Computed values

transition-state theory on rev-vdW-DF2//r2SCAN+rVV10 run on a-HfO2 (6.7 OH/nm²), tetrakis(dimethylamido)hafnium adsorbed on a full inhibitor layer of ethanol (bound by EtOH + OH* → C2H5O* + H2O; 5.9 per nm²), 1.19 nm² cell (remark: not checked against measurements; one patch of a glass that a learned potential made; with estimated vibrations) finished: lg(k_des/s⁻¹), molecular desorption, T = 150 °C = 12.3
transition-state theory on rev-vdW-DF2//r2SCAN+rVV10 run on amorphous Si3N4 with 4.3 NH2 and 4.3 NH per nm², H2 adsorbed on a full inhibitor layer of hexafluoroacetylacetone (enol) (bound by Hhfac + NH2* → C5HO2F6* + NH3; 1.7 per nm²), 1.16 nm² cell (remark: r2SCAN+rVV10 missed its lab check on layers' densities and losses; one patch of a glass that a learned potential made; the slab has a lower form) finished: lg(k_des/s⁻¹), molecular desorption, T = 150 °C = 12.3, lg(k_des/s⁻¹), molecular desorption, T = 250 °C = 12.3, lg(k_des/s⁻¹), molecular desorption, T = 350 °C = 12.2, lg(k_des/s⁻¹), molecular desorption, T = 450 °C = 12.2
transition-state theory on r2SCAN+rVV10 run on a-SiO2 (4.1 OH/nm²), bis(ethylcyclopentadienyl)ruthenium adsorbed on a full inhibitor layer of (dimethylamino)trimethylsilane (bound by SiMe3(NMe2) + H* → SiC3H9* + C2H7N; 2.8 per nm²), 1.45 nm² cell (remark: not checked against measurements; one patch of a glass that a learned potential made; the slab has a lower form; with estimated vibrations) finished: lg(k_des/s⁻¹), molecular desorption, T = 150 °C = 11.8
transition-state theory on r2SCAN+rVV10 run on clean W(110), (cyclopentadienyl)tris(dimethylamido)hafnium adsorbed on a full inhibitor layer of butylphosphonic acid (bound by BuPO3H2 → PC4H10O3* + ½ H2; 5.4 per nm²), 1.48 nm² cell (remark: not checked against measurements; with estimated vibrations) finished: lg(k_des/s⁻¹), molecular desorption, T = 150 °C = 12.2
transition-state theory on rev-vdW-DF2//r2SCAN+rVV10 run on clean Pt(111), tetrakis(dimethylamido)hafnium adsorbed on a full inhibitor layer of aniline (bound by aniline → aniline*; 1.8 per nm²), 1.67 nm² cell (remark: not checked against measurements; with estimated vibrations) finished: lg(k_des/s⁻¹), molecular desorption, T = 150 °C = 10.8
transition-state theory on rev-vdW-DF2//r2SCAN+rVV10 run on clean Ru(0001), methoxo(methyl)bis(methylcyclopentadienyl)hafnium adsorbed on a full inhibitor layer of 3-hexyne (bound by hexyne → C6H9* + ½ H2; 3.2 per nm²), 1.57 nm² cell (remark: not checked against measurements; with estimated vibrations) finished: lg(k_des/s⁻¹), molecular desorption, T = 150 °C = 12.4
transition-state theory on HSE06-D3(BJ)//r2SCAN+rVV10 run on amorphous Al2O3 with 7.2 OH per nm², W(CO)6 adsorbed on a full inhibitor layer of aniline (bound by aniline + OH* → C6H6N* + H2O; 4.5 per nm²), 1.11 nm² cell (remark: not checked against measurements; one patch of a glass that a learned potential made; the slab has a lower form; with estimated vibrations) finished: lg(k_des/s⁻¹), molecular desorption, T = 150 °C = 12.7
transition-state theory on optB88-vdW//r2SCAN+rVV10 run on clean Mo(110), tricarbonyl(trimethylenemethane)ruthenium adsorbed on a full inhibitor layer of acetic acid (bound by AcOH → C2H3O* + O* + ½ H2; 3.9 per nm²), 1.54 nm² cell (remark: not checked against measurements; the inhibitors move aside, over an unknown barrier; with estimated vibrations) finished: lg(k_des/s⁻¹), molecular desorption, T = 150 °C = 11.4, lg(k_des/s⁻¹), molecular desorption, T = 250 °C = 12.6